Calculations on Hf(CH3)2(ads) → Hf(CH2)(CH3)(ads) + H(ads) on HfN(100) with mixed Hf/N termination with r2SCAN+rVV10//rev-vdW-DF2 (remark: the same calculation in rev-vdW-DF2 missed its lab check; the program warned about an electronic state; the barrier may be too low, as DFT didn't follow the whole path) yield an activation barrier from the adsorbed reactant of 0.72 eV.
With RPBE//rev-vdW-DF2, we obtain for acetylacetonate transfer from adsorbed Al(acac) to the Rh(111) surface to leave a bare Al adatom (acac: acetylacetonate) an activation barrier from the adsorbed reactant of 2.72 eV.
With RPBE//rev-vdW-DF2, we obtain for the reaction cyclo[CH2CH2CH2CHCHCH]* → chd* + H* on Mo/N-terminated β-Mo2N(001) (chd: 1,3-cyclohexadiene) an activation barrier from the adsorbed reactant of 0.42 eV.
With optB88-vdW//rev-vdW-DF2, we obtain for the reaction TiH(N(CH3)2)2Cl* → Ti(N(CH3)2)2Cl* + H* on Al-terminated γ-TiAl(110) (remark: the same calculation in rev-vdW-DF2 missed its lab check) an activation barrier from the adsorbed reactant of 0.31 eV.